Computed values

Y$_2$Ga$_2$AlSb$_5$ (space group R3m)
functional: LC-ωPBE
V/N: 32.4 Å³ per atom

ScCuSi (space group Cmcm)
functional: r2SCAN+D3(BJ)
V/N: 15.5 Å³ per atom

Ga2Al3O8 (space group C2/m)
functional: SevenNet-0 (machine-learned potential)
V/N: 10.1 Å³ per atom

Mg$_2$Zn$_3$S$_4$Te (space group R3m)
functional: DFT-PBEsol
V/N: 22.2 Å³ per atom